PBE0@PBE gives a two-dimensional crystal of PbSnO$_{2}$ an electron affinity of 1.63 eV. DFT-PBEsol gives Li$_{3}$Al$_{2}$Sb$_{2}$ in C2/m (remark: doubtful) a lattice constant c of 5.460 Å.